Calculated properties

Task: estimate the HSE06+D3(BJ) result for ZrSnSe2Te2 (P2/m).
Answer: volume 27 Å³/atom

Q: What does HISS give for Au2NbSe (R-3m)?
A: The volume is 20 Å³/atom.

Task: estimate the SCAN result for Ti2Si (I4/mcm).
Answer: computed band gap 0.0 eV

Task: estimate the PET-OMAD-S (machine-learned potential) result for KLiTlAs (R3m).
Answer: bulk modulus 21 GPa

Task: estimate the rev-vdW-DF2 result for Ga3B5N5P3 (P3m1) (at the lattice parameters of Al3B5N5P3).
Answer: density of states within about 0.4 eV of the Fermi level 0.280 states/eV per atom

Q: What does HSE06+D3(BJ) give for PSe2 (R-3m)?
A: The formation energy is 0.0 eV/atom.

Q: What does HSE give for In6AsP5 (P31m) (+3% shear strain between [11-20] and [1-100])?
A: The computed band gap is 1.2 eV.

Q: What does r²SCAN give for Mg2In3 (R-3m) ((11-20) plane strained biaxially by -3%)?
A: The volume is 23 Å³/atom.

Q: What does GGA-PBEsol give for V3W5 (Im-3m)?
A: The density of states within about 0.2 eV of the Fermi level is 0.546 states/eV per atom, the shear modulus (Hill average) is 116.6 GPa, the Young's modulus (Hill average) is 307.4 GPa, the elastic constant C11 is 469.0 GPa, the elastic constant C12 is 186.7 GPa and the elastic constant C44 is 102.7 GPa.

Q: What does RPA@PBEsol give for Co7Si (Fm-3m) (remark: doubtful: it includes the strain energy of another functional's geometry)?
A: The formation energy is -0.1 eV/atom.

Q: What does DFT-LDA give for C10H10Cl4N2Pt (C2/m) (at 3 GPa)?
A: The electron effective mass is 2.15 m_e.

Q: What does DFT-LDA give for CoPd4Zn (P4/mmm) (at 3 GPa)?
A: The magnetic moment is 0.4 μB/atom.

Q: What does r²SCAN give for Pt9AuSn2 (P4/mmm)?
A: The bulk modulus is 225 GPa.

Q: What does GGA-PBEsol give for ZrN (P-62m) (on the lattice of ZrO)?
A: The density of states within about 0.2 eV of the Fermi level is 0.584 states/eV per atom, the shear modulus (Hill average) is 90.37 GPa, the Young's modulus (Hill average) is 240.1 GPa, the elastic constant C11 is 313.4 GPa, the elastic constant C12 is 209.5 GPa and the elastic constant C13 is 151.9 GPa.
Experimentally, unstrained ZrN (NaCl type, Fm-3m) has a shear modulus of 159 GPa. Experimentally, unstrained ZrN (fcc, Fm-3m) has a Young's modulus of 510 GPa.

Q: What does r²SCAN give for Co21NiPt2 (Immm) (at a pressure of 1.5 GPa)?
A: The magnetic moment is 1.7 μB/atom.

Task: estimate the LC-ωPBE result for ordered Mg0.25Cd0.25Hg0.5Se (P-1) ((010) plane strained biaxially by -2.4%).
Answer: computed band gap 6.5 eV